{"formula": "Sr2Rh4ZnSn3", "sg": "#115", "xc": "DFT (r2SCAN)", "unscreened plasma energy of the conduction electrons [eV]": 3.75, "minimum unscreened ħω_p over polarizations [eV]": 3.06, "lowest-energy plasmon [eV]": 12.39, "plasmonic figure of merit −ε′/ε″ at 633 nm": 0.36, "solar absorptance at zero transmittance [%]": 39, "visible light transmittance of a 10 nm film [%]": 31}
{"formula": "Fr2Rb2OAt2", "sg": "#139", "xc": "hybrid DFT (HSE06)", "calculated band-gap energy [eV]": 1.8}
{"formula": "MgSO3·6H2O", "sg": "R3", "xc": "r²SCAN+rVV10", "energy spacing of the two uppermost valence bands [eV]": 0.87}
{"formula": "CrFePt2", "sg": "#119", "xc": "DFT (r2SCAN)", "plasma frequency [eV]": 4.25, "RMS Fermi velocity [×10⁵ m/s]": 3.96, "ρ_0λ product [×10⁻¹⁶ Ω m²]": 12.9, "minimum plasma energy ħω_p [eV]": 3.58, "plasma frequency along the direction where it is highest [eV]": 5.35, "ρλ product along the best axis [×10⁻¹⁶ Ω m²]": 8.78}